amorphous multicomponent oxide with In, Ga and Zn cations in a mole ratio of 5:1:6, In atom (bonded to 6 O; 3.28 Å from the defect) at an O vacancy with one H 2.7 Å away (charge -1; as H on metal; the missing O was bonded to 1 In, 1 Ga and 1 Zn; the metals nearest to the vacant site are Ga at 1.6 Å, Zn at 1.7 Å, In at 2.3 Å, Zn at 3.2 Å and Zn at 3.7 Å); LAK on r2SCAN geometries (remark: such values missed their lab check, which had only other elements; a learned potential made the glass; it may ionize in a larger cell; metals trap two of the electrons, and in HSE06 such forms are almost never as stable as charge +1); ¹¹⁵In NMR quadrupolar coupling parameter C_Q 177 MHz
MgO, nitrogen substituting for oxygen (NO), charge state -1; PBEsol (partly with r2SCAN force constants) + T-matrix (remark: not checked against measurements; the defect's scattering is probably a little low; a charged defect's resonance can depend on the cell's size); lowest phonon scattering resonance frequency (sharp or broad) from phase-shift analysis 9.5 THz
atomic O adsorbed on Rh(211) precovered with 2.8 CH2CHCH2 per nm², 1.07 nm² cell; RPBE//rev-vdW-DF2 (remark: the same calculation in rev-vdW-DF2 missed its lab check on clean surfaces; the layer rearranges into a higher form than its reference, and a lower one may exist); formation energy with H<sub>2</sub>O(g) and H<sub>2</sub>(g) as reference states 1.00 eV; change in adsorbate binding energy from the clean surface (positive = weakened, negative = strengthened) 0.62 eV
clean TiN(100), Al atom (bonded to C and 2 Cl, and to N of the surface) of intact adsorbed AlMeCl2, at a coverage of 0.86/nm²; r2SCAN ΔSCF on r2SCAN+rVV10 geometries (remark: its lab check passed, but had no case like this; its calibration, in a metal, may not carry over); Al 2p3/2 binding energy (referenced to the Fermi level, calibrated to one measured line) 74.75 eV
the aqueous oxidation of the Si-Si bond of Si(SiH3)F2-SiH3 (a cluster model of silicon) by H2O2, 6 further explicit waters, etchant at 1 mol/L, multistep oxidation; r2SCAN-D4/SMD//B3LYP-D4 (remark: this method missed its lab check); maximum Gibbs energy rise from the reactants or any minimum to a later transition state at 25 °C 24.8 kJ/mol; per-bond log10 TST rate (rate in s⁻¹) for 1 M etchant at T = 25 °C 8.4
clean Al(111), F atom (bonded to Al of the surface) of the adsorbed product of the step WF6 → WF5* + F*, at a coverage of 0.91/nm²; RPBE ΔSCF on r2SCAN+rVV10 geometries (remark: not checked against measurements; the product may have lower forms); F 1s binding energy shift relative to F bonded to W in gas-phase WF<sub>6</sub> (work function of the adsorbate-free surface added) -5.53 eV
cubic ZnS, copper substituting for zinc (CuZn), net magnetization 1 μB (q = 0), 0 μB (q = -1); r2SCAN + one-dimensional multiphonon theory with HSE06 coupling (remark: from an extrapolated curve; other routes probably dominate; such values missed their lab check badly, and real capture can be far faster); direct MPE hole capture cross section at 300 K (initial charge -1) 5e-18 cm²
hydroxylated monoclinic HfO2(-111), with 2.3 terminal OH and 2.3 bridging OH per nm², band of the Hf-F stretch of F bonded to Hf and Mo (3 modes per cell) at the reacting site after the step O-H* + MoF6 → O-MoF5* + HF, 1.3 nm² cell; r2SCAN+rVV10 (remark: not checked against measurements; other bonds also changed, which the equation doesn't show; the product may have lower forms; less sure, as it couples to atoms that were held); integrated IR absorption intensity per cell, polarised along the surface normal 8.9 km/mol
bare, unpassivated amorphous Al<sub>2</sub>O<sub>3</sub>, Al atom (bonded to 3 C, and to O of the surface) of intact adsorbed AlMe3, at a coverage of 0.90/nm²; PBEsol ΔSCF on r2SCAN+rVV10 geometries (remark: its lab check passed, but had no case like this; one small patch, and a learned potential made the glass; its calibration, in a metal, may not carry over; at best metastable, as a reacted form is lower); E<sub>B</sub>(Al 2p3/2) (adsorbate-free surface E<sub>vac</sub> = 0, calibrated to one experimental line) 78.88 eV
the aqueous cleavage of the Sc-O bond of Sc(OH)2(H2O)-OSc(OH)2(H2O) (a cluster model of Sc2O3) by HCl, 3 further explicit waters, etchant at 1 mol/L, its parts already together, a path on which the metal first binds the new group; ωB97M-V/SMD//B3LYP-D4 (remark: this method missed its lab check; includes the metal's uptake of water; the metal may hold too few waters; forms with a further bridge, which can be much lower, were left out); relative electronic energy of TS1 (Sc–Cl bond forming, separated reactants = 0) -184.9 kJ/mol; ΔE(TS2, Sc–O cleavage) relative to separated reactants -165.9 kJ/mol
HfAl<sub>2</sub>O<sub>5</sub> with an amorphous structure, reaction Al-O + HCl → Al-Cl + H-O of one molecule with one Al-O bond, single typical site: bond length 1.85 Å, Al under attack with 4 O neighbors, departing O with 3 Al neighbors and angles to the bond of 119° and 121°; rev-vdW-DF2 on r2SCAN+rVV10 geometries (remark: the same calculation in r2SCAN+rVV10 missed its lab check on reaction energies; a learned potential made the glass; other bonds change too; the search is unsure in glasses with a metal; the molecule falls apart with no barrier; includes a lasting rearrangement of the glass); energy change on reaction, starting from the free gas and the gas-free glass (negative when favoured) 2.10 eV
gas-phase dissociative electron attachment e⁻ + Ti(NMe2)3(O2CH) → Ti(NMe2)3⁻ + O2CH; ωB97M-V//ωB97X-D3(BJ) (remark: not checked against measurements; a ground state's spin is unsure); minimum energy thermochemically required for the reaction at 0 K 4.90 eV
Li-Ga co-doped wurtzite ZnO with 16.7% Li and 16.7% Ga on the cation sites, relaxed lattice parameters and positions (zero stress), one Zn<sub>32</sub>Li<sub>8</sub>Ga<sub>8</sub>O<sub>48</sub> SQS, no configurational averaging; GGA-PBEsol (remark: the same calculation in r2SCAN+rVV10 missed its lab check); high-frequency dielectric constant perpendicular to the c axis 4.65; ion-clamped dielectric constant parallel to c 4.76
amorphous In-Ga-Zn oxide (In:Ga:Zn = 1:3:6), Zn atom (bonded to 4 O at 1.94 to 2.06 Å), defect-free, quenched sample 6; HSE06 on r2SCAN geometries (remark: such values missed their lab check; a learned potential made the glass); C_Q (e²qQ/h) of ⁶⁷Zn 26.8 MHz
wurtzite-phase Al<sub>0.75</sub>Sc<sub>0.25</sub>N in which arsenic occupies 8.33% of the anion positions, zero pressure, single Al<sub>36</sub>Sc<sub>12</sub>N<sub>44</sub>As<sub>4</sub> SQS realization, uniform (no nucleation or domain walls) switching through the layered hexagonal structure; GGA-PBEsol (remark: the same calculation in r2SCAN+rVV10 missed its lab check; real films switch at far lower fields); E<sub>c</sub> (intrinsic, max. path slope, forward) 21.3 MV/cm; intrinsic coercive field for backward switching, from the steepest slope of the energy path 19.7 MV/cm
clean Mo(110), F atom (bonded to C, and to Mo of the surface; one of 2 alike) of intact adsorbed CF3, at a coverage of 0.89/nm²; PBEsol ΔSCF on r2SCAN+rVV10 geometries (remark: its lab check passed, but had no case like this); F 1s binding energy (referenced to the Fermi level, calibrated to one measured line) 686.34 eV
hydroxylated (001) face of anatase-phase TiO<sub>2</sub> bearing 4.7 terminal OH groups per square nanometer, C atom (in C8H25HfN4; bonded to 3 H and N; one of 8 alike) of reacted Hf(NMe2)4 (turned into C8H25HfN4 (with H from the slab, on O and Ti)), at a coverage of 0.78/nm²; HSE06 ΔSCF on r2SCAN+rVV10 geometries (remark: not checked against measurements; the real surface's full reconstruction is left out; other products may be lower); carbon 1s core-electron binding-energy shift relative to C bonded to 3 H and N in gaseous Hf(NMe2)4, averaged over 8 such atoms -0.24 eV
ε-TaN(10-11), N-terminated, with one top-plane N replaced by Sb, Sb does not stay on-site when relaxed; r2SCAN+rVV10 on rescaled rev-vdW-DF2 geometries (remark: the same calculation in rev-vdW-DF2 missed its lab check on pure metals; metastable, as the impurity lies lower away from the site); ΔE<sub>sub</sub>, N replaced by Sb, references gaseous SbH<sub>3</sub> − 3/2 H<sub>2</sub> (for Sb) and gaseous NH<sub>3</sub> − 3/2 H<sub>2</sub> (for N) -0.71 eV; segregation energy E<sub>seg</sub> with respect to the same type of site at a depth of 4.8 Å (negative if this site is favoured) -9.62 eV
gas-phase reaction CH3CH2NH2 → CH2NH2 + CH3; r2SCAN-D4//PBE0-D3(BJ) (remark: not checked against measurements); ΔH_298K of reaction 309.4 kJ/mol
NiSi (space group #62), C atoms randomly occupying interstitial sites, 3.1 defects/100 lattice sites, MLIP-chosen starting site; GGA-PBEsol (remark: the interstitials may not be on their most stable site; many defects may have changed form on relaxing); change in energy per interstitial if begun instead on the site that a DFT search chose -0.13 eV
oxygen vacancy defect in a monoclinic-phase HfO<sub>2</sub>(010) capacitor with top and bottom TiN(001) electrodes and 7.5 more oxygen atoms per nm², distance to the outermost electrode plane 9.7 Å, interface 2, in HfO<sub>2</sub> (monoclinic), coordination 4 Hf, sheet density 9.4×10¹³ cm⁻²; HSE (remark: one site in one model; not checked against measurements); defect formation energy for electrons exchanged with the electrode Fermi level, with respect to O<sub>2</sub> molecules 6.38 eV; scavenging energy to move this site's O into the electrode (negative if favourable), on an inner site of the electrode's N, which is pushed towards the interface or into it 5.80 eV; energy change on transferring O from this site to a pre-existing N vacancy in the gate metal (negative if favorable) 1.63 eV; energy change on moving this site's O atom to the closer interface (negative if energetically favorable) 4.11 eV
reaction Al(CH3CH(CH2)CH3)(Me-amd)* → Al(CH3CH(CH2)CH3)* + Me-amd* on Al-terminated NiAl(100), Me-amd: N,N'-dimethylacetamidinate; harmonic transition-state theory on optB88-vdW//rev-vdW-DF2 (remark: the same calculation in rev-vdW-DF2 missed its lab check on barriers; DFT didn't follow the whole path); log10(k<sub>1</sub>/s⁻¹), forward step, T = 200 °C 5.1; log10(k<sub>1</sub>/s⁻¹), forward step, T = 300 °C 6.5; log10(k<sub>1</sub>/s⁻¹), forward step, T = 400 °C 7.5; log10(k<sub>rev</sub>/s⁻¹) at 300 °C, per site at unit coverages 4.0
GaN, manganese substituting for gallium next to magnesium substituting for gallium (MnGa–MgGa), q = -1, point group Cs; HSE06 at r2SCAN's lattice; average Mg–N bond length over 4 bonds to the defect Mg 2.051 Å
bare CoSi2(111), ending in a Si-Co-Si trilayer, ordered monolayer of the amine C18H39N (R-NH2 → RNH2*, R = octadecyl), 3.28 molecules per nm², 2 per cell; rev-vdW-DF2 (remark: this kind of calculation missed its lab check; such changes were mostly too negative); work function shift ΔΦ on coating -2.76 eV
Os (space group #194), freestanding 0.65 nm (0001) film, thickness: 3 atomic layers, adsorbate: N (ordered, top side only), coverage: 7.7 atoms/nm²; PBEsol on rescaled r2SCAN geometries (remark: not checked against measurements); surface binding energy per adsorbed N atom with respect to ½ N<sub>2</sub> (negative if favourable, not ZPE-corrected) -0.57 eV
amorphous multicomponent oxide with In, Ga and Zn cations in a mole ratio of 3:1:1, In atom (bonded to 6 O; 3.85 Å from the defect) at an O vacancy holding one H (charge -1; as H on metal; the missing O was bonded to 2 In and 2 Zn; nearest metals Zn at 1.8 Å, Zn at 1.9 Å, In at 2.1 Å, In at 2.6 Å and Zn at 3.7 Å); r²SCAN (remark: such values missed their lab check, which had only other elements; a learned potential made the glass; it may ionize in a larger cell; metals trap two of the electrons, and in HSE06 such forms are almost never as stable as charge +1); ¹¹⁵In NMR quadrupolar coupling parameter C_Q 127 MHz; asymmetry parameter η of the electric field gradient tensor 0.79
amorphous Ga-Zn-O with Ga:Zn = 1:2, O atom (bonded to 1 Ga and 3 Zn; 3.27 Å from the defect) at interstitial H (charge -1; as H on metal; nearest metals Zn at 1.6 Å, Zn at 1.7 Å, Ga at 2.5 Å, Zn at 2.9 Å and Zn at 2.9 Å); r²SCAN (remark: such values missed their lab check; a learned potential made the glass; usually not the lowest form at this charge; includes a lasting rearrangement of the glass; the sign means little, as η is near 1); electric quadrupole coupling constant C_Q of the O-17 nucleus 2.04 MHz; asymmetry parameter η of the electric field gradient tensor 0.90
AlTi (space group #123), helium at an interstitial site (He<sub>i</sub>), alternative low-energy configuration, He coordinated to 2 Ti and 2 Al, 1.57 Å from the closest Ti site of the defect-free lattice; r²SCAN (remark: not checked against measurements; run without spin, though r2SCAN would give the crystal moments); ZPE-uncorrected site energy measured from the r2SCAN-preferred helium site (coordination of 1 Ti and 4 Al) 0.07 eV
GaMe3 adsorbed on α-quartz SiO2(0001) with 9.7 F per nm², coverage 0.70 per nm², intact; ωB97M-V//r2SCAN+rVV10 (remark: not checked against measurements); adsorbate binding energy E<sub>b</sub> (more negative = stronger binding) -0.36 eV
Te-site-doped CdTe (F-43m) with 2.3×10²⁰ As atoms per cm³ (1.56% of that sublattice), ordered doping with neutral centers, lattice parameters constrained to undoped r2SCAN+rVV10 values, excluding spin-orbit coupling; LAK on r2SCAN geometries (remark: not checked against measurements); Fermi energy below the valence band edge for jellium doping of the pure host to the same hole density 0.080 eV
HfSiO<sub>4</sub> (space group #141), phosphorus substituting for silicon next to nitrogen substituting for oxygen (PSi–NO), charge -1, spin 1/2, about C1 symmetry, nucleus: O with 1 Si at 1.61 Å and 2 Hf at 2.17 to 2.18 Å, 2.17 Å from the atom with the most spin; DD-PBE0 on HSE06 geometries (remark: this charge is never the stable one); isotropic ¹⁷O hyperfine constant A<sub>iso</sub> 7.76 MHz; uniaxial hyperfine constant b of the oxygen-17 nucleus (A∥ = a + 2b) -1.67 MHz; atomic spin population (Voronoi partitioning) 0.045 electrons
attack of HF(aq) that breaks the Si–N bond of SiF<sub>3</sub>-N(SiH<sub>3</sub>)<sub>2</sub> (a cluster representing silicon nitride), 6 extra explicit H2O, [etchant] = 1 M, associative pathway; r2SCAN-D4/SMD//B3LYP-D4 (remark: this method missed its lab check; no saddle was found, so a constrained structure stands in for it); free energy of TS1 (Si–F formation with H transfer) relative to the isolated reactants at 25 °C 26.1 kJ/mol